DFT results

Crystal  Symmetry  Case  lab value  Method  Remark  Highest Γ-point phonon frequency [1/cm]
layered LiRhO2  #166  -  -  DFT (PBE)  without LO-TO splitting  486
Rb2HgO2  I4/mmm  -  -  DFT (PBEsol)  without LO-TO splitting  614
L12 ScGa3  #221  under biaxial strain of -0.75% in the (111) plane  -  DFT (PBEsol)  without LO-TO splitting  262
O3-NaScO2  -  -  -  DFT (PBEsol)  without LO-TO splitting  528
GaAlO3  #160  under biaxial strain of +1.5% in the (0001) plane  -  rev-vdW-DF2  without LO-TO splitting  717
chalcopyrite NaPN2  -  -  -  DFT (PBEsol)  without LO-TO splitting  1087
CoCuAl3  #156  -  -  r2SCAN meta-GGA  without LO-TO splitting  390
BaCu2S2  I4/mmm  +3% biaxial strain in the (001) plane  -  DFT (PBEsol)  without LO-TO splitting  290
rhombohedral GeTe  -  -  highest zone-centre phonon = 122 cm⁻¹ (rhombohedral, A1 mode, Raman)  CHGNet 0.3.0 (machine-learned potential)  without LO-TO splitting  47
CaMg2P2  #164  -  -  DFT (PBEsol)  without LO-TO splitting  328
cubic perovskite KCaF3  -  -  -  DFT (PBEsol)  without LO-TO splitting  425
β-brass (CuZn)  Pm-3m  -  -  DFT (PBEsol)  without LO-TO splitting  210